We ran DFT (r2SCAN) on the fcc Cu Σ13 (510)[001] symmetric tilt grain boundary containing Si (substituting on the most compressed Cu site, one solute atom per 0.98 nm²) (remark: this method missed its lab check) and found that its segregation energy from substitutional solution in bulk copper (negative when the solute is bound) is -0.29 eV.